DFT results

When potassium hexafluorotantalate (KTaF6) (Fm-3m) is calculated with PET-MAD-S 1.6+D3(BJ) (machine-learned potential), the energy relative to the R-3 structure is 0.37 meV/atom.
When calcium stannate (CaSnO3) (Imma) is calculated with rigid-ion Morse (force field), the energy relative to the R-3 structure is -79.84 meV/atom.